Calculated properties

Within r2SCAN, a (110)-oriented LiSi2N3 surface [#36] is found to have a surface energy of 1.86 J/m^2.
a (112)-oriented NbTaZr2 surface [#71] was studied in r2SCAN+rVV10, where its surface energy equals 1.92 J/m^2.
Within r2SCAN, a (11-22)-oriented Mo5N6 surface [#193] is found to have a surface energy of 2.67 J/m^2.
Within r2SCAN, the (210) surface of Th3Ge2 [P4/mbm] is found to have a surface energy of 1.42 J/m^2.
Within r2SCAN+rVV10, a (100)-oriented half-Heusler SnPdHf surface is found to have a surface energy of 2.01 J/m^2.
a (110)-oriented BiBa3N surface [#221] was studied in r2SCAN+rVV10, where its surface energy equals 0.57 J/m^2.
Within r2SCAN+rVV10, a (10-10)-oriented OsTh2 surface [#191] (remark: perhaps lowered by a distortion) is found to have a surface energy of 1.03 J/m^2.
a (111)-oriented C15 Os2Ce surface (terminated at a different atomic plane) was studied in PBE, where its surface energy equals 1.95 J/m^2.
Within r2SCAN+rVV10, a (10-1)-oriented CuPO4 surface [#15] (remark: may be polar) is found to have a surface energy of 1.03 J/m^2.
The (111) surface of Li2AuSn [F-43m] was studied in r2SCAN, where its surface energy equals 0.61 J/m^2.
Within r2SCAN, a (121)-oriented NiW2B2 surface [#71] (without spin polarization) is found to have a surface energy of 3.32 J/m^2.
a (110)-oriented Zn2PtZr surface [#225] was studied in r2SCAN, where its surface energy equals 1.44 J/m^2.
a (001)-oriented AuTh2 surface [#140] was studied in PBE, where its surface energy equals 1.09 J/m^2.
Within PBE, a (0001)-oriented W4KP5 surface [#194] is found to have a surface energy of 0.38 J/m^2.
a (10-10)-oriented Ga3W2Zr3B surface [#193] was studied in r2SCAN, where its surface energy equals 1.97 J/m^2.
Within r2SCAN, the (010) surface of LuGe2 [Cmcm] is found to have a surface energy of 1.40 J/m^2.
Within r2SCAN+rVV10, a (100)-oriented orthorhombic ZrCaO3 surface is found to have a surface energy of 1.58 J/m^2.
Within r2SCAN, a (101)-oriented BiY2O2 surface [#139] is found to have a surface energy of 0.85 J/m^2.
The (103) surface of Th2N2Te [I4/mmm] was studied in r2SCAN+rVV10, where its surface energy equals 1.07 J/m^2.
a (20-21)-oriented In2Pd3K surface [#191] was studied in r2SCAN, where its surface energy equals 0.91 J/m^2.
Within r2SCAN+rVV10, a (11-20)-oriented AlAgSeS surface [#156] is found to have a surface energy of 0.55 J/m^2.
a (210)-oriented BeNi surface [#221] (without spin polarization) was studied in r2SCAN, where its surface energy equals 2.75 J/m^2.
a (110)-oriented Sn3Ga4Pd3 surface [#229] (terminated at a different atomic plane) was studied in r2SCAN+rVV10, where its surface energy equals 0.85 J/m^2.
Within r2SCAN, a (20-21)-oriented AlNi2Mg3La3 surface [#189] (without spin polarization) is found to have a surface energy of 0.92 J/m^2.
a (001)-oriented Ru4LaRbAs4 surface [#123] (terminated at a different atomic plane) was studied in PBE, where its surface energy equals 0.43 J/m^2.
The (111) surface of PdPtBe2 [Fm-3m] was studied in PBE, where its surface energy equals 1.79 J/m^2.
a (10-14)-oriented AlCaGeH surface [#166] was studied in r2SCAN+rVV10, where its surface energy equals 0.68 J/m^2.
Within r2SCAN, a (0001)-oriented SnTi2N surface [#194] is found to have a surface energy of 1.66 J/m^2.
a (131)-oriented Pd4P surface [#65] was studied in r2SCAN, where its surface energy equals 1.34 J/m^2.
a (001)-oriented Pd4CaCsAs4 surface [#123] (terminated at a different atomic plane) was studied in PBE, where its surface energy equals 0.39 J/m^2.
Within r2SCAN, a (023)-oriented NiZr3 surface [#63] (without spin polarization) is found to have a surface energy of 1.83 J/m^2.
Within r2SCAN+D4, a (001)-oriented HfNF surface [#59] is found to have a surface energy of 0.22 J/m^2.